First-principles data

We ran HSEsol on P_O in copper(II) aluminate (No. 227) (1 in every 16 substituted) and found that its cell spin magnetic moment is 1 μ_B and its highest spin moment of any atom is 0.739 μ_B. We ran PBEsol on Pd5NiCo6Fe3 (No. 8) and found that its avg. distance from Ni to its 12 NNs is 2.571 Å and its avg. distance from Pd to its 12 NNs is 2.607 Å. When Vac_Ga× (site 1 of 3) in Al2Ga5As7 (No. 44) (supercell size: 28 atoms, reference: pure elements) is calculated with PBEsol (remark: doubtful), the defect formation enthalpy ΔHf is 3.27 eV. We ran r2SCAN on Ca6AuSb2 (P-62m) and found that its formation energy from the elements is -0.91 eV/atom.